Experiment gives BN (h-BN, P63/mmc) a band gap of 6.1 eV. BN (space group #194) was studied in hybrid DFT (HSE06), where its calculated electronic band gap equals 5.51 eV. Within r2SCAN+rVV10, Pm-3m ScAl3(100)/Cmcm V2B3(111) is found to have a work of separation W_sep of 2.96 J m-2, a shortest film–substrate distance of 2.08 Å and a V_CPD of -0.39 eV.